Computed values

compound  space group  case  theory  ionisation energy [eV]
(100)-oriented SrGe2 surface  Pnma  terminated by Sr over Ge, from the bulk band edges  DFT-r2SCAN  2.9
(001)-oriented Zn2GeSiN4 surface  P21  terminated by N over ZnGe, from the bulk band edges  DFT-HSE06  7.0
(11-20)-oriented ScGd3O6 surface  R-3  terminated by a half-occupied layer of Gd over O, from the bulk band edges  DFT-HSE06  4.2
Cu2ZnSiSe3S  Cm  (001) surface, ending in half a plane of Cu over 2 Se, from the bulk band edges  DFT-r2SCAN  4.6
(001)-oriented ZnCd2MgSe4 surface  I-4  terminated by Cd (out of MgCd) over 2 Se, from the bulk band edges  r²SCAN+rVV10  5.8
ZnWO4  P2/c  (010) surface, ending in 2 O over Zn, from the bulk band edges  DFT-r2SCAN  7.4
(101)-oriented In2Ba4Te2S5 surface  P4/mbm  terminated by a half-occupied layer of S over S and BaInS, from the bulk band edges  r²SCAN+rVV10  5.3
Sr3CuIrO6  C2/c  (11-1) surface, ending in Sr over Sr and 2 O, from the bulk band edges  DFT-r2SCAN  2.3